| formula | symmetry | functional | remark | result | expt. |
|---|---|---|---|---|---|
| Ag3Al2Cu | Amm2 | SevenNet-l3i5 (machine-learned potential) | - | E_f -0.1 eV per atom | - |
| delafossite cuprous ferrite | - | DFT-r2SCAN | - | lattice parameter a 3.018 angstrom; c-axis length 17.24 angstrom; density 5.543 g/cm^3; average nearest-neighbor distance 1.878 angstrom | a = 3.028, c = 17.094 Å (CsCl2I type), density = 5.52 g/cm³ (delafossite, synthetic) |
| TaPtS4 | P2/m | DFT-r2SCAN | - | DOS within ~0.2 eV of EF 0.549 states/eV per atom | - |
| Ge2H12B2N2 | P21/c | DFT-HSE06 | doubtful | directional harmonic mean hole mass ⟨1/mh*⟩⁻¹ 1.995 m₀ | - |